DFT results

| Crystal | Space group | Case | Functional | Remark | Result |
|---|---|---|---|---|---|
| CsNaMgPb | Ama2, #40 | +0.75% uniaxial strain along [001] | PET-OMat-S (machine-learned potential) | - | volume per atom 42.3 Å^3/atom |
| TiAu₄ | Pnma, #62 | - | PBEsol | without LO-TO splitting | highest phonon wavenumber at q = 0 (without LO–TO splitting) 218 cm-1 |
| RuNi2Pt2Pd | I4mm | - | PET-OMat-S (machine-learned potential) | - | volume per atom 13.7 Å^3/atom |
| In₂GaYN₄ | Amm2, #38 | - | r2SCAN | - | hole effective mass m_h* harmonically averaged over directions 1.116 m_0 |
| C₄H₆O₂S₂ | P1̄, #2 | at 3 GPa | r2SCAN+D3(BJ) | - | computed smallest direct gap 2.682 eV |
| Na₂VS₂F | C2/m, #12 | - | PBEsol | - | minimum distance from F to its nearest neighbors 2.359 Å; maximum distance from F to its first-shell neighbors 2.364 Å |
| FeCo3Si2 | Cm | Cm order with 53% unlike pairs | r2SCAN | doubtful | volume per atom 10.7 Å^3/atom |
| ZrAgGe₂ | P4/nmm, #129 | - | HSE06 | doubtful: it includes the strain energy of another functional's geometry | E_f -0.41 eV per atom |